Computed values

crystal; theory; remark; result
CH3C(C)C adsorbed on Ru(10-15); r2SCAN+rVV10//rev-vdW-DF2; the same calculation in rev-vdW-DF2 missed its lab check; formation energy (against CH4(g) and H2(g)) 3.74 eV
Mo(110) with adsorbed Mo(C2H5)F3; rev-vdW-DF2; this method missed its lab check; formation energy (against Mo(s), CH4(g), HF(g) and H2(g)) -2.05 eV
atomic Si on Ir(211); RPBE//rev-vdW-DF2; the same calculation in rev-vdW-DF2 missed its lab check; formation energy (against SiH4(g) and H2(g)) -2.07 eV
Rh(111) with adsorbed CCHCHCO; optB88-vdW//rev-vdW-DF2; the same calculation in rev-vdW-DF2 missed its lab check; formation energy (against CH4(g), H2O(g) and H2(g)) 4.28 eV